{"compound": "PdPt₂Te₆", "space_group": "P3̄1m, #162", "system": "(112̄0)-oriented surface, t_film = 10.5 Å", "method": "HSE12s", "remark": "doubtful: the cell, or its vacuum, may be too small for this result", "work function Φ [eV]": 5.17}
{"compound": "CuPd₂Mg", "space_group": "Fm3̄m, #225", "system": "(110)-oriented surface, t_film = 8.6 Å", "method": "DFT (LDA)", "work function Φ [eV]": 4.45}
{"compound": "Nb₂TiC", "space_group": "P6₃/mmc, #194", "system": "(101̄0)-oriented surface, t_film = 13.3 Å", "method": "hybrid DFT (HSE06)", "work function Φ [eV]": 3.34}
{"compound": "SnV", "space_group": "I4/mmm, #139", "system": "(001)-oriented surface, t_film = 14.8 Å", "method": "rSCAN", "work function Φ [eV]": 4.52}
{"compound": "ScTi2PtN", "space_group": "I4/mcm", "system": "(100) surface, 11.4 Å film", "method": "HISS", "work function Φ [eV]": 3.09}
{"compound": "Bi₇La₃", "system": "(010) film, thickness ≈ 13 Å, Sn substituted for the outermost Bi", "method": "DFT-PBEsol", "work function Φ [eV]": 3.37}
{"compound": "AlCu₃Co", "space_group": "I4mm, #107", "system": "(110)-oriented surface, t_film = 3.8 Å", "method": "DFT (r2SCAN)", "work function Φ [eV]": 4.56}
{"compound": "In₄ZnBa", "space_group": "Cmcm, #63", "system": "(110)-oriented surface, t_film = 4.5 Å", "method": "HSE12s", "work function Φ [eV]": 3.36}
{"compound": "Mo₁₁V", "space_group": "Immm, #71", "system": "(001)-oriented surface, t_film = 13.2 Å", "method": "DFT (r2SCAN)", "work function Φ [eV]": 4.57}
{"compound": "AuSr₆Ba₂", "space_group": "Fm3̄m, #225", "system": "(111)-oriented surface, t_film = 21.1 Å", "method": "r²SCAN+SOC", "work function Φ [eV]": 2.54}
{"compound": "ZnSc₃N", "space_group": "R3̄c, #167", "system": "(101̄0)-oriented surface, t_film = 3.5 Å", "method": "DFT-PBEsol", "work function Φ [eV]": 3.02}
{"compound": "RuMnNbTi", "system": "(110) film, thickness ≈ 9 Å", "method": "hybrid DFT (HSE06)", "work function Φ [eV]": 4.62}
{"compound": "americium phosphide", "space_group": "Fm3̄m, #225", "system": "(110)-oriented surface, t_film = 10.0 Å", "method": "DFT-PBEsol", "work function Φ [eV]": 3.32}
{"compound": "Mg4NiO5", "space_group": "C2/m", "system": "(100) surface, 4.3 Å film", "method": "hybrid DFT (HSE06)", "remark": "doubtful", "work function Φ [eV]": 4.17}
{"compound": "Mo₄Nb", "system": "(010) film, parent-cubic {110} orientation, thickness of about 9 Å, with replacement of the outermost molybdenum by tungsten", "method": "DFT-PBEsol", "work function Φ [eV]": 4.82}
{"compound": "ordered PdGe₀.₅Si₀.₅", "space_group": "P2₁, #4", "system": "(100)-oriented surface, t_film = 9.8 Å", "method": "DFT (LDA)", "work function Φ [eV]": 4.78}